## TlSbO3 in P-31c, trigonal
r2SCAN+rVV10 results
closest Sb–O contact distance: 2.00 Å
closest Tl–O contact distance: 2.54 Å